Crystal; Symmetry; System; Functional; Remark; Result
monoclinic ZrO2; -; C at an interstitial site, spin-polarized, total moment 1 μB at charge state -1 and 0 μB at charge state -2, not the lowest-energy structure but a metastable one at charge state -2; DD-r2SCAN; one charge is never the lowest (negative U); "transition level above valence band (-1/-2) 4.14 eV; transition level below conduction band (-1/-2) 1.87 eV"
alpha-Al2O3; R-3c, rhombohedral; La incorporated on the Al sublattice adjacent to a vacancy on the O sublattice, spin-polarized, total moment 0 μB at charge state +2 and 1 μB at charge state +1, not the lowest-energy structure but a metastable one at charge state +1; HISS; such values missed their lab check; "relaxation energy (charge +2, from the geometry of charge +1) 1.55 eV; Huang Rhys factor (charge +2, from the geometry of charge +1) 26; effective phonon energy (charge +2, along the +2/+1 configuration coordinate) 52 meV; relaxation energy (charge +1, from the geometry of charge +2) 1.51 eV; Huang Rhys factor (charge +1, from the geometry of charge +2) 25; effective phonon energy (charge +1, along the +2/+1 configuration coordinate) 52 meV"
diffusion of the interstitial N along the coincidence interface of C54 TiSi2(001) with N-terminated wurtzite AlN(000-1); -; surface unit cell ratio 4:9, rotation angle 0.1°, AlN strain 2.5% and 1.9%, axis convention a < b < c; RPBE; "the same calculation in r2SCAN missed its lab check; an idealized interface"; segregation energy from the same defect in bulk TiSi2 (negative if bound) -1.99 eV
MnCl2(10-14) slab; -; reaction Mn(SMe2)* + 2 Cl* → Mn vacancy + MnCl2(SMe2)(g) at a top Mn atom (originally bonded to 5 Cl), surface unit cell of 1.58 nm²; RPBE//r2SCAN+rVV10; not checked against measurements; desorption energy of the etch product 0.77 eV